Calculated properties

hybrid DFT (HSE06) run on In2B2NAs3 (Amm2), at 3 GPa finished: theoretical E_gap = 0.0 eV
PET-OMat-S (machine-learned potential) run on Ga3Ru8SiV4 (Pmmm), -3% uniaxial strain along [010] finished: atomic volume = 13 A^3/atom
r²SCAN+D3(BJ) run on Hf3SnSe3Te5 (P3m1), at 3 GPa finished: theoretical E_gap = 0.0 eV
DFT-LDA run on C31H19N3 (Cc), at 3 GPa finished: hole effective mass (harmonic mean over directions) = 2.383 m0
DFT (PBEsol) run on BiTe2 (C2/m) finished: E_form = -0.1 eV atom⁻¹
hybrid DFT (HSE06) run on Bi2ClS3ScSe (Cm), -0.75% biaxial strain in the (001) plane (remark: doubtful: a label or description may not fit the structure that was computed) finished: atomic volume = 25 A^3/atom
WC run on AgAu2Pb (Cmc21) (remark: doubtful) finished: density of electronic states g(E) within roughly 0.2 eV on either side of the Fermi level = 0.380 states/eV per atom
DFT (PBEsol) run on 6H-BaO3Ru (P6_3/mmc) finished: density of electronic states g(E) within roughly 0.4 eV on either side of the Fermi level = 0.651 states/eV per atom
DFT-LDA run on NTi6Y2 (P-3m1), on the lattice of Ti6In2N (remark: doubtful: the average over energy may be far from the value at the Fermi level itself, and can even change the other way) finished: density of electronic states g(E) within roughly 0.2 eV on either side of the Fermi level = 1.103 states/eV per atom
DD-PBE0 run on Al3As2InP2 (P3m1), -1.5% uniaxial strain along [11-20], other dimensions held finished: theoretical E_gap = 2.0 eV
DFT (PBEsol) run on Co4Si3Zn (R3), -1.6% biaxial strain in the (0001) plane finished: density of electronic states g(E) within roughly 0.2 eV on either side of the Fermi level = 0.723 states/eV per atom, degree of spin polarisation around EF = -10.97 %, maximum local spin moment = 0.354 Bohr magnetons, E(ε) − E(0) = 7.306 meV/atom, mean in-plane stress (negative in compression) = -6.412 GPa
HSE12 run on GaSiZr4 (I422), at 3 GPa finished: theoretical E_gap = 0.0 eV
PET-OMat-S (machine-learned potential) run on Cu7W (Fm-3m), on the lattice of WRh7 finished: bulk modulus B0 = 85 GPa
hybrid DFT (HSE06) run on Bi2S3 (P31c), +0.8% biaxial strain in the (0001) plane finished: lattice parameter along the a axis = 9.385 Å, cell parameter along the c axis = 7.122 Å, volumetric mass density = 6.286 g/cm3, average nearest-neighbor distance = 2.549 Å, distance from sulfur to the closest atom in its first coordination shell = 2.520 Å, longest S–neighbour distance in the first coordination sphere = 2.941 Å [experiment: unstrained Bi2S3 (bismuthinite, Pnma): density 6.78 g/cm³ (natural mineral)]
MACE-MPA-0 (machine-learned potential) run on ScSb2 (P4/nmm) finished: atomic volume = 25 A^3/atom
DFT (PBEsol) run on K2PbCd2Te4 (C2/m), -2% uniaxial strain along [100] finished: uniaxial stress σ (positive in tension) = -0.826 GPa